We ran r2SCAN+rVV10 on PtNiGe2 (space group Pmc21) and found that its DOS near EF (about ±0.2 eV) is 0.264 states/eV per atom.
When the (100) facet of Rh2LaAs2 (space group P4/nmm) (8.7 Å film) is calculated with DFT-PBE, the DOS near EF (about ±0.2 eV) is 0.528 states/eV per atom.
We ran DFT-PBEsol on WVGe2Si2 (space group Cmmm) and found that its DOS near EF (about ±0.2 eV) is 0.355 states/eV per atom.
When Mn2SiGe (space group P21) is calculated with DFT-PBE, the DOS near EF (about ±0.2 eV) is 0.688 states/eV per atom, the spin polarization around the Fermi energy is -42.94 % and the largest atomic spin magnetic moment is 1.123 μB.